First-principles data

Crystal  Symmetry  Case  Theory  G-modulus [GPa]  Elastic modulus [GPa]
PtAu7In2  Amm2  -  r²SCAN  18  53
intermetallic HfTi2  P6/mmm  -  r²SCAN  70  176
intermetallic LaPtAu  C2/m  -  r²SCAN+rVV10  23  63
Y2Mg3ZrSi4  Amm2  -  r²SCAN  64  153
GdPaO4  I41/amd  -  r²SCAN  83  221
CsKTlGa2  I4/mmm  -  r²SCAN  11  27
lithium zinc germanide Li5Zn2Ge2  P-3m1  non-spin-polarized  r²SCAN  44  102
intermetallic BaAg5  P6/mmm  -  r²SCAN  16  44
lead bromide iodide (PbIBr)  Pnma  -  r²SCAN+rVV10  11  27
rubidium cadmium fluoride Rb2CdF4  I4/mmm  -  r²SCAN+rVV10  18  47
lithium strontium oxide Li2SrO2  P-3m1  -  r²SCAN  54  133
gadolinium titanium niobium nitride GdTiNbN4  Amm2  -  r²SCAN  123  312
MnAlSb2O6  P1  -  r²SCAN+rVV10  29  71
L12 ScGa3  Pm-3m  -  r²SCAN  40  103
half-Heusler ScNiBi  F-43m  -  r²SCAN+rVV10  63  157
SrIBr  Pnma  -  r²SCAN  13  35